CsAlP₂Se₃S₄ (#5) by r²SCAN+rVV10 shifted to the HSE06 gap -> direct-transition absorption onset at α = 1 × 10⁴ cm⁻¹ 3.27 eV, calculated E_onset − Eg 0.16 eV, direct-transition absorption onset at α = 10 × 10⁴ cm⁻¹ 3.52 eV, direct optical absorption coefficient α at λ = 589 nm 0.00 per μm, theoretical maximum power conversion efficiency of a 0.5 μm thick solar cell from direct absorption 2.4 %
Li₂S₂ (dilithium disulfide) (#136) by r²SCAN shifted to the HSE06 gap -> direct-transition absorption onset at α = 1 × 10⁴ cm⁻¹ 3.45 eV, calculated E_onset − Eg 0.61 eV, direct-transition absorption onset at α = 10 × 10⁴ cm⁻¹ 4.26 eV, direct optical absorption coefficient α at λ = 589 nm 0.00 per μm, theoretical maximum power conversion efficiency of a 0.5 μm thick solar cell from direct absorption 1.2 %
BaMgO₂ (#63) by r²SCAN shifted to the HSE06 gap -> direct-transition absorption onset at α = 1 × 10⁴ cm⁻¹ 5.41 eV, calculated E_onset − Eg 0.73 eV, direct-transition absorption onset at α = 10 × 10⁴ cm⁻¹ 6.02 eV, direct optical absorption coefficient α at λ = 589 nm 0.00 per μm, theoretical maximum power conversion efficiency of a 0.5 μm thick solar cell from direct absorption 0.0 %
Sr(VO)₂(AsO₄)₂ (#19) by r²SCAN+U shifted to the HSE06 gap -> direct-transition absorption onset at α = 1 × 10⁴ cm⁻¹ 2.97 eV, calculated E_onset − Eg 0.03 eV, direct-transition absorption onset at α = 10 × 10⁴ cm⁻¹ 3.47 eV, direct optical absorption coefficient α at λ = 589 nm 0.00 per μm, theoretical maximum power conversion efficiency of a 0.5 μm thick solar cell from direct absorption 4.0 %